Computed values

[B2GP-PLYP-D3(BJ)//ωB97X-D3(BJ)] gas-phase dissociative ionization e⁻ + SiF2(NHMe) → SiF2 + NHMe⁺ (rearranged) + 2 e⁻ (remark: not checked against measurements): thermochemical threshold E_th(0 K) = 8.28 eV
[PBEsol ΔSCF on r²SCAN+rVV10 geometries] hydroxylated (0001) surface of α-Al₂O₃ with a bridging OH density of 15.3 nm⁻², Si atom (in SiH3; bonded to 3 H, and to O of the surface) of the adsorbed product of the step O-H* + Si2H6 → O-SiH3* + SiH4, adsorbed at a surface density of 0.73 × 10¹⁴ per cm² (remark: not checked against measurements; the product may have lower forms): Si 2p3/2 core-level shift with respect to Si bound to 3 H and another Si in gaseous Si₂H₆ = -1.12 eV